Calculated properties

formula  space group  system  theory  result  expt.
rhombohedral La6O12U  R-3  -  TASK  theoretical smallest direct gap 2.407 eV  -
TaPtS4  P2/m  at 0.5 GPa  HSE06+D3(BJ)  theoretical band gap 0.00 eV  -
tetragonal GdPd2Si2  I4/mmm  -1.5% uniaxial strain along [001]  HSE03  volume 17.2 Å³ per atom  -
MgMn2PbO6  R3  -  DFT (r2SCAN)  volume 10.6 Å³ per atom  -
hexagonal Ir6TaW  P-6m2  +2% biaxial strain in the (0001) plane, other dimensions held  BEEF-vdW  density of states within about 0.2 eV of the Fermi level 0.515 states/eV per atom; energy relative to the unstrained cell 26.56 meV/atom; mean in-plane stress, positive in tension 13.64 GPa  -
monoclinic CdMg2O4Zn  Pm  -0.8% uniaxial strain along [100]  HSE06@PBE  theoretical band gap 2.99 eV  -
trigonal Ge2Se5Sn4Te  P3m1  +3% shear strain between [1-100] and [11-20]  DFT (r2SCAN)  mean distance to the nearest neighbour 2.797 Å; shortest distance from Te to its first shell of neighbours 2.822 Å; longest distance from Te to its first shell of neighbours 3.402 Å  -
tetragonal Eu2STe  P4/mmm  -  hybrid DFT (HSE06)  net moment 3.50 μB per atom  -
tetragonal BaCaMnO4  I4mm  on the lattice of BaSrMnO4  DFT (PBEsol)  largest spin moment on one atom 2.398 μB  -
monoclinic PdSe3Si  C2/m  +1% uniaxial strain along [100]  r²SCAN+rVV10  hole mass (harmonic mean over directions) 1.139 m_e  -
orthorhombic Ge5MgSe4Te2  Pmm2  -  DFT (r2SCAN)  energy of formation -0.06 eV per atom  -
rhombohedral CdSSbTl  R3m  -  hybrid DFT (HSE06)  density of states within about 0.2 eV of the Fermi level 0.031 states/eV per atom  -
monoclinic CuIn2NaSe4  C2  -  hybrid DFT (HSE06)  onset of strong absorption (10 per μm) 2.465 eV; reflectance at 589 nm 22.52 %; refractive index at 589 nm 2.773; extinction coefficient at 589 nm 0.284; refractive index at 193 nm 2.289; extinction coefficient at 193 nm 1.403  -
rhombohedral bismuth(III) bromide (BiBr3)  R-3  -  DFT (LDA)  mean electron mass 0.61 electron masses  -
wurtzite aluminium arsenide  -  -1% uniaxial strain along [0001]  DFT (PBEsol)  lattice constant a 4.016 Å; lattice constant c 6.522 Å; density 3.714 g/cm³; mean distance to the nearest neighbour 2.455 Å; shortest distance from Al to its first shell of neighbours 2.455 Å; longest distance from Al to its first shell of neighbours 2.455 Å  unstrained AlAs (F-43m): density = 3.7 g/cm³
tetragonal CdS2Zn  P-4m2  -1.6% biaxial strain in the (110) plane  Stillinger-Weber (force field)  energy relative to the unstrained cell 4.113 meV/atom; mean in-plane stress, positive in tension -1.954 GPa  -